Simulation summary

PtSi3P2 in P1 was studied in the study of doping limits (r2SCAN, against HSE06's band edges), where its n-type doping limit below the conduction-band bottom equals -0.41 eV and its p-type doping limit above the valence-band top equals 0.34 eV.
MgCu₂SiTe₄ in I4̄2m was studied in the study of doping limits (r2SCAN, against HSE06's band edges), where its n-type doping limit below the conduction-band bottom equals 0.96 eV and its p-type doping limit above the valence-band top equals -0.05 eV.
Within the study of doping limits (r2SCAN+rVV10, against HSE06's band edges), MgHgSn<sub>2</sub>As<sub>4</sub> in I-4 is found to have a n-type doping limit below the conduction-band bottom of -0.63 eV and a p-type doping limit above the valence-band top of 0.31 eV.
Within the study of doping limits (r2SCAN+rVV10, against HSE06's band edges), Ba<sub>4</sub>Sb<sub>4</sub>Se<sub>11</sub> in Pnnm is found to have a n-type doping limit below the conduction-band bottom of 0.472 eV.
Within the study of doping limits (r2SCAN+rVV10, against HSE06's band edges), Cd2Sn2Sb3P in C2 is found to have a n-type doping limit below the conduction-band bottom of -0.36 eV, a p-type doping limit above the valence-band top of -0.13 eV and a lower doping limit of -0.36 eV.
Within the study of doping limits (r2SCAN+rVV10, against HSE06's band edges), magnesium tetraboride in Pnma is found to have a n-type doping limit below the conduction-band bottom of 0.11 eV and a p-type doping limit above the valence-band top of -1.89 eV.
MgCd<sub>3</sub>(CO<sub>3</sub>)<sub>4</sub> in R-3 was studied in the study of doping limits (r2SCAN, against HSE06's band edges), where its n-type doping limit below the conduction-band bottom equals 0.77 eV and its p-type doping limit above the valence-band top equals 0.51 eV.
ScCu₂ErTe₄ in P3m1 was studied in the study of doping limits (r2SCAN+rVV10, against HSE06's band edges), where its n-type doping limit below the conduction-band bottom equals 1.04 eV.
Within the study of doping limits (r2SCAN, against HSE06's band edges), CaBi6O4(PO4)4 in P-1 is found to have a n-type doping limit below the conduction-band bottom of 1.41 eV and a p-type doping limit above the valence-band top of 1.88 eV.
Within the study of doping limits (r2SCAN, against HSE06's band edges), LiCaAs in Pnma is found to have a n-type doping limit below the conduction-band bottom of -0.11 eV, a p-type doping limit above the valence-band top of -0.91 eV and a lower doping limit of -0.91 eV.
Ba3SbBO3 in P63/mmc was studied in the study of doping limits (r2SCAN, against HSE06's band edges), where its n-type doping limit below the conduction-band bottom equals -0.25 eV.
NaTmS<sub>2</sub> in R-3m was studied in the study of doping limits (r2SCAN+rVV10, against HSE06's band edges), where its n-type doping limit below the conduction-band bottom equals -0.52 eV, its p-type doping limit above the valence-band top equals 0.40 eV and its higher doping limit equals 0.40 eV.
Hg<sub>2</sub>ZnTe<sub>3</sub> in Cc was studied in the study of doping limits (r2SCAN+rVV10, against HSE06's band edges), where its n-type doping limit below the conduction-band bottom equals -0.20 eV, its p-type doping limit above the valence-band top equals -0.47 eV and its lower doping limit equals -0.47 eV.
RbYTe2 in P63/mmc was studied in the study of doping limits (r2SCAN, against HSE06's band edges), where its n-type doping limit below the conduction-band bottom equals -0.88 eV and its p-type doping limit above the valence-band top equals -0.52 eV.
Hf<sub>2</sub>ZrN<sub>4</sub> in Cmcm was studied in the study of doping limits (r2SCAN, against HSE06's band edges), where its n-type doping limit below the conduction-band bottom equals -1.49 eV and its p-type doping limit above the valence-band top equals 0.37 eV.
Within the study of doping limits (r2SCAN, against HSE06's band edges), SrCaO<sub>2</sub> in Pnma is found to have a n-type doping limit below the conduction-band bottom of -0.09 eV and a p-type doping limit above the valence-band top of 0.38 eV.
Within the study of doping limits (r2SCAN, against HSE06's band edges), scheelite-type BaWO4 in I41/a is found to have a n-type doping limit below the conduction-band bottom of 0.87 eV, a p-type doping limit above the valence-band top of 1.36 eV and a lower doping limit of 0.87 eV.
NaCa<sub>4</sub>B<sub>3</sub>N<sub>6</sub> in Im-3m was studied in the study of doping limits (r2SCAN, against HSE06's band edges), where its n-type doping limit below the conduction-band bottom equals 0.21 eV, its p-type doping limit above the valence-band top equals 2.10 eV and its higher doping limit equals 2.10 eV.
Within the study of doping limits (r2SCAN+rVV10, against HSE06's band edges), Th<sub>2</sub>N<sub>2</sub>Te in I4/mmm is found to have a n-type doping limit below the conduction-band bottom of -1.05 eV, a p-type doping limit above the valence-band top of 0.20 eV and a higher doping limit of 0.20 eV.
Within the study of doping limits (r2SCAN+rVV10, against HSE06's band edges), MgHg<sub>4</sub>Te<sub>5</sub> in I-4m2 is found to have a n-type doping limit below the conduction-band bottom of -0.42 eV, a p-type doping limit above the valence-band top of -0.12 eV and a higher doping limit of -0.12 eV.
Ag<sub>2</sub>MgSnTe<sub>4</sub> in I-42m was studied in the study of doping limits (r2SCAN+rVV10, against HSE06's band edges), where its n-type doping limit below the conduction-band bottom equals 0.28 eV and its p-type doping limit above the valence-band top equals 0.15 eV.
SrBi<sub>2</sub>Te<sub>4</sub> in R-3m was studied in the study of doping limits (r2SCAN+rVV10, against HSE06's band edges), where its n-type doping limit below the conduction-band bottom equals 0.45 eV and its p-type doping limit above the valence-band top equals 0.59 eV.
Y<sub>2</sub>GeI<sub>2</sub> in R-3m was studied in the study of doping limits (r2SCAN+rVV10, against HSE06's band edges), where its n-type doping limit below the conduction-band bottom equals -1.83 eV and its p-type doping limit above the valence-band top equals -0.17 eV.
Within the study of doping limits (r2SCAN+rVV10, against HSE06's band edges), Ba<sub>2</sub>BiInS<sub>5</sub> in Cmc2<sub>1</sub> is found to have a n-type doping limit below the conduction-band bottom of 0.36 eV.
CaTm2Ge4O12 in Cmme was studied in the study of doping limits (r2SCAN, against HSE06's band edges), where its n-type doping limit below the conduction-band bottom equals 1.59 eV and its p-type doping limit above the valence-band top equals 2.03 eV.
Sb<sub>4</sub>As<sub>2</sub>Se<sub>3</sub> in C2/m was studied in the study of doping limits (r2SCAN+rVV10, against HSE06's band edges), where its n-type doping limit below the conduction-band bottom equals 0.15 eV and its p-type doping limit above the valence-band top equals -0.05 eV.
Within the study of doping limits (r2SCAN+rVV10, against HSE06's band edges), In2GaAs3 in I-4m2 is found to have a n-type doping limit below the conduction-band bottom of -0.94 eV and a p-type doping limit above the valence-band top of -0.72 eV.
Y2HgO4 in C2/m was studied in the study of doping limits (r2SCAN, against HSE06's band edges), where its n-type doping limit below the conduction-band bottom equals 0.81 eV and its p-type doping limit above the valence-band top equals 1.09 eV.
Li2Sn2Se3 in P21/c was studied in the study of doping limits (r2SCAN+rVV10, against HSE06's band edges), where its n-type doping limit below the conduction-band bottom equals 0.603 eV.
InGa2Te3 in C2/m was studied in the study of doping limits (r2SCAN+rVV10, against HSE06's band edges), where its n-type doping limit below the conduction-band bottom equals 0.05 eV and its p-type doping limit above the valence-band top equals -0.39 eV.
Zr<sub>3</sub>SnO<sub>8</sub> in P-43m was studied in the study of doping limits (r2SCAN, against HSE06's band edges), where its n-type doping limit below the conduction-band bottom equals 1.57 eV and its p-type doping limit above the valence-band top equals 1.87 eV.
Within the study of doping limits (r2SCAN, against HSE06's band edges), cubic BaSnO3 in Pm-3m is found to have a n-type doping limit below the conduction-band bottom of -1.69 eV, a p-type doping limit above the valence-band top of 0.80 eV and a lower doping limit of -1.69 eV.